First-principles data

According to r2SCAN+rVV10, BiPtTe (P213) has a shear modulus of 39 GPa and an E-modulus of 104 GPa.